Simulation summary

## diamond cubic Si (space group Fd-3m), Zn on Si's site next to interstitial H, charge 0, spin 1/2, about C1 symmetry, nucleus: Si with 4 Si at 2.36 to 2.37 Å, 3.76 Å from the atom with the most spin
HSE06 hybrid DFT results
remark: probably depends on the cell's size; the isotropic part lacks core polarization
²⁹Si a_iso: -9.74 MHz
²⁹Si dipolar hyperfine coupling T (A∥ = a_iso + 2T): -4.60 MHz